First-principles data

compound, symmetry, system, method, net magnetic moment [μB/atom]
CsNiO2, #63, "AFM, alternating (010) planes", r²SCAN, 0.00
TiCo3Ni5, Imm2, -, GGA-PBEsol, 0.61